First-principles data

formula	space group	functional	magnetic moment [μB/atom]
Fe$_{21}$Gd$_{2}$B$_{6}$	Fm$\bar{3}$m	PBE+U	1.0